Computed values

PBEsol, quasi-harmonic to first order gives hexagonal Ga2FeZr6 in P-62m a PBEsol coefficient of linear thermal expansion (CLTE) at 300 K, averaged over the three axes of 9.17 ppm/°C, a mean linear CTE (300–1000 K, PBEsol) of 9.8 ppm/°C, a PBEsol Grüneisen parameter γ at 300 K of 1.48 and a PBEsol thermal pressure coefficient at 300 K of 3.16 MPa/K.
PBEsol, quasi-harmonic to first order gives cubic magnesium telluride in F-43m a PBEsol coefficient of linear thermal expansion (CLTE) at 300 K, averaged over the three axes of 4.4 ppm/°C, a mean linear CTE (300–1000 K, PBEsol) of 5.1 ppm/°C, a PBEsol Grüneisen parameter γ at 300 K of 0.41 and a PBEsol thermal pressure coefficient at 300 K of 0.47 MPa/K.
When Ga2O3 (C2/m) is measured, the linear thermal expansion coefficient is 7 10⁻⁶/K. PBEsol, quasi-harmonic to first order gives beta-gallium(III) oxide in C2/m a PBEsol coefficient of linear thermal expansion (CLTE) at 300 K, averaged over the three axes of 5.5 ppm/°C, a mean linear CTE (300–1000 K, PBEsol) of 7.0 ppm/°C, a PBEsol Grüneisen parameter γ at 300 K of 0.92 and a PBEsol thermal pressure coefficient at 300 K of 2.69 MPa/K.
PBEsol, quasi-harmonic to first order predicts that orthorhombic Zn2SrO3 in Cmc21 has a PBEsol coefficient of linear thermal expansion (CLTE) at 300 K, averaged over the three axes of 5.5 ppm/°C, a mean linear CTE (300–1000 K, PBEsol) of 6.9 ppm/°C, a PBEsol Grüneisen parameter γ at 300 K of 0.73, a PBEsol thermal pressure coefficient at 300 K of 1.79 MPa/K, a PBEsol linear CTE along a at 300 K of 3 ppm/°C and a CTE along b at 300 K (PBEsol) of -3.9 ppm/°C.
PBEsol, quasi-harmonic to first order predicts that chromium gallium carbide MAX phase has a PBEsol coefficient of linear thermal expansion (CLTE) at 300 K, averaged over the three axes of 9.0 ppm/°C, a mean linear CTE (300–1000 K, PBEsol) of 10.5 ppm/°C, a PBEsol Grüneisen parameter γ at 300 K of 1.65 and a PBEsol thermal pressure coefficient at 300 K of 5.12 MPa/K.